Crystal & Symmetry & Functional & Result \\
\hline
Cs3Bi2Br9 & P-3m1 & r2SCAN shifted to the HSE06 gap+SOC & ordinary refractive index at 589 nm 2.37; refractive index at 589 nm for light polarized along c 2.38 \\
NaTl2In3Cl6 & C2/m, No. 12 & r2SCAN+rVV10 shifted to the HSE06 gap & refractive index at 589 nm for light polarized at 46° to a 2.32; n at 589 nm along the indicatrix axis 33° from the crystallographic c axis 2.40; refractive index at 589 nm for light polarized along b 2.84 \\
Ca5Mn8O13 & R3m, No. 160 & r2SCAN+U shifted to the HSE06 gap & ordinary refractive index at 589 nm 2.03; refractive index at 589 nm for light polarized along c 2.01 \\
AgRhSe2 & C2/m, No. 12 & r2SCAN shifted to the HSE06 gap & refractive index at 589 nm nearly normal to the bc plane 3.19; n at 589 nm along the indicatrix axis 4° from the crystallographic c axis 4.72; refractive index at 589 nm for light polarized along b 4.80 \\
Ca2BeN2 & I4/mmm, No. 139 & r2SCAN shifted to the HSE06 gap & ordinary refractive index at 589 nm 2.24; refractive index at 589 nm for light polarized along c 2.54 \\
Ag3PtRh3O8 & C2/m & r2SCAN shifted to the HSE06 gap & index of refraction at 589 nm almost perpendicular to the ab-plane 2.84; refractive index at 589 nm for light polarized along b 2.94; refractive index at 589 nm for light polarized at 3° to a 3.03 \\
SrUVO6 & P312, No. 149 & r2SCAN+U shifted to the HSE06 gap & ordinary refractive index at 589 nm 2.29; refractive index at 589 nm for light polarized along c 1.97 \\
C26H26Cu2N8O8 & P-1, No. 2 & r2SCAN+rVV10 shifted to the HSE06 gap & index of refraction at 589 nm along a principal axis tilted 31° from b 1.56; n at 589 nm along the indicatrix axis 32° from the crystallographic c axis 1.74; refractive index at 589 nm for light polarized at 44° to a 1.77 \\